Simulation summary

According to r2SCAN, the (112̄1) face of hexagonal Cu₃Pt₂Sm (space group P6/mmm) has a γ_surf of 1.6 J/m².

At the r2SCAN level, the (021) surface of NaTl7Ti8W8O40F8 (space group Cm) shows a γ_surf of 0.7 J/m².